V2SeTe3 [P3m1], neutral Te vacancy (site 3 of 3), 24-atom cell, from the pure elements by SevenNet-l3i5 (machine-learned potential) (remark: doubtful: it includes the strain energy of another functional's geometry) => formation enthalpy 1.54 eV
(110) Al2 Ni1 Ru1 surface [P4/mmm], film 4.2 angstroms in thickness by DFT-PBE => WF 4.75 eV